First-principles data

At the DFT (PBE) level, greenockite (cadmium sulfide) shows a CBM effective mass of 0.12 m_e. Experimentally, it has an electron mass of 0.2 m_e (0 K).
At the DFT (PBEsol) level, a free-standing 2D crystal of ordered Hf0.5Ti0.5S3 (strained -2% along both in-plane axes) (remark: doubtful: the gap is so narrow that the bands may be inverted) shows a CBM effective mass of 0.44 m_e.
According to LAK, tetragonal ordered PbGe0.5Si0.5O4 (space group P-4m2, no. 115) has a CBM effective mass of 0.27 m_e.
According to DFT (PBEsol), orthorhombic ordered Ge0.5Si0.5O2 (space group Cmmm, no. 65) has a CBM effective mass of 0.34 m_e.
According to DFT (PBE), tetragonal SrPbZr2O6 (space group I-42m, no. 121) (remark: doubtful) has a CBM effective mass of 0.50 m_e.
According to PBE+D3(BJ), CsCNSe (space group Pnma) has a CBM effective mass of 0.85 m_e.
According to DFT (r2SCAN), orthorhombic ordered Cd0.2Zn0.8S0.2Se0.8 (space group Imm2, no. 44) ([001]–[100] shear strain: +3.6%) has a CBM effective mass of 0.13 m_e.
At the r2SCAN+D3(BJ) level, AlBN2 (space group P-4m2) (-1% biaxial strain in the (110) plane) shows a CBM effective mass of 0.41 m_e.
At the DFT (PBE) level, Bi3AsO7 (space group P-1) shows a CBM effective mass of 0.95 m_e.
According to PBE+D3(BJ), Mg4SnSiO8 (space group F-43m) (+3% biaxial strain in the (001) plane, other dimensions held) has a CBM effective mass of 0.30 m_e.
At the DFT (LDA) level, orthorhombic ordered Ga1.5Al0.5BN3 (space group Amm2, no. 38) shows a CBM effective mass of 0.34 m_e.
At the DFT (r2SCAN) level, trigonal Ga2Al3BN6 (space group P3m1, no. 156) shows a CBM effective mass of 0.29 m_e.
At the LAK level, tetragonal K2Ca2AsBi (space group P4mm, no. 99) shows a CBM effective mass of 0.21 m_e.
At the optB88-vdW level, orthorhombic InGaAlAs3 (space group Imm2, no. 44) shows a CBM effective mass of 0.03 m_e.
At the r2SCAN+rVV10 level, Ba2BiTaO6 (space group Pmm2) (remark: doubtful) shows a CBM effective mass of 1.78 m_e.
According to optB88-vdW, rhombohedral ordered InGa0.5Al0.5O3 (space group R3, no. 146) has a CBM effective mass of 0.23 m_e.
According to GFN1-xTB (tight binding), 8H-SiC (space group P63mc) (-1.6% uniaxial strain along [1-100]) has a CBM effective mass of 0.53 m_e. In experiments on unstrained SiC (α, P63mc), the electron mass is 0.6 m_e (averaged effective mass).
According to DFT (LDA), a free-standing 2D crystal of ordered W0.5Mo0.5S1.5Se0.5 (+1.6% in-plane uniaxial strain perpendicular to the shortest lattice vector) has a CBM effective mass of 0.38 m_e.
According to DFT (PBEsol), tetragonal ScLuY2O6 (space group I-42m, no. 121) has a CBM effective mass of 0.39 m_e.
At the PBEsol+D3 level, tetragonal SnMgO2 (space group P4mm, no. 99) shows a CBM effective mass of 0.49 m_e.
According to DFT (PBE), orthorhombic In2ScN3 (space group Cmc21, no. 36) has a CBM effective mass of 0.38 m_e.
At the DFT (PBE) level, rhombohedral AlBi2FeO6 (space group R3, no. 146) shows a CBM effective mass of 3.22 m_e.
At the DFT (r2SCAN) level, tetragonal Pb3GeSe4 (space group P4/mmm, no. 123) shows a CBM effective mass of 0.15 m_e.
At the RPBE level, W3MoO12 (space group I4mm) (remark: doubtful: the gap is so narrow that the bands may be inverted) shows a CBM effective mass of 0.24 m_e.
According to mBJ, YScInN3 (space group Cm) (+4.5% shear strain between [001] and [010]) has a CBM effective mass of 0.47 m_e.
At the DFT (PBEsol) level, β-yttrium disilicate (space group C2/m, no. 12) ([010]–[100] shear strain: +1.12%) shows a CBM effective mass of 0.50 m_e.
At the DFT (PBE) level, W2TeO9 (space group Cmmm) shows a CBM effective mass of 0.36 m_e.
At the DFT (PBEsol) level, CaIn2Se4 (space group Aem2) shows a CBM effective mass of 0.19 m_e.
At the DFT (LDA) level, willemite-II silicon nitride shows a CBM effective mass of 0.61 m_e. Experimentally, Si3N4 (amorphous) has an electron mass of 0.5 m_e (film, approximate value).
At the GLLB-SC level, orthorhombic ordered W0.75Mo0.25SeTe (space group Pmm2, no. 25) shows a CBM effective mass of 0.61 m_e.
According to DFT (PBEsol), triclinic La3Y3TaNbO14 (space group P1, no. 1) (remark: doubtful) has a CBM effective mass of 1.61 m_e.
According to DFT (PBEsol), Mg2CrMoO8 (space group Amm2) (remark: doubtful) has a CBM effective mass of 3.06 m_e.